Crystal; Space group; Case; Theory; Principal ¹⁴N hyperfine value (smallest in size) [MHz]; Principal ¹⁴N hyperfine value (middle in size) [MHz]; Principal ¹⁴N hyperfine value (largest in size) [MHz]; Core-polarization part of the isotropic ¹⁴N hyperfine coupling [MHz]
wurtzite AlN; P63mc, No. 186; complex formed by Ga at the Al position and an Al-site vacancy, charge 0, spin 3/2, about Cs symmetry, nucleus: N with 3 Al at 1.86 to 1.88 Å, with the most spin, mean of 2 alike; HSE06; -0.22; -0.23; 32.1; -10.8